Computed values

diamond cubic elemental silicon (Fd3̄m, cubic), (110) facet, d_slab = 9.6 Å, hydrogen termination
functional: WC
ionization potential: 4.6 eV

CdZn4Se5 (I-4m2), (100) surface, 8.1 Å film
functional: DFT (PBEsol)
ionization potential: 5.6 eV

calcium difluoride (Pmc2₁, orthorhombic), (010) facet, 12.5 Å thick film
functional: DFT (PBE)
ionization potential: 7.9 eV
measured: CaF2 (Fm-3m): ionisation energy = 11.96 eV (printed as work function, counted from valence band top)

Ga₃AlN₄ (P3m1, trigonal), (112̄0) facet, 6.3 Å thick film
functional: DFT (PBEsol)
ionization potential: 5.9 eV

Pt4Se5S3, sheet
functional: DFT (PBE)
remark: doubtful
ionization potential: 5.8 eV

CdZn4S5 (R3m), (11-20) surface, 3.8 Å film
functional: DFT (PBEsol)
ionization potential: 6.1 eV

InGaP2 (Pmn21), (100) surface, 4.0 Å film
functional: HSE06@PBE
ionization potential: 6.1 eV

Sc₃InAlN₅ (I4mm, tetragonal), (110) facet, 6.6 Å thick film
functional: RPBE
ionization potential: 3.4 eV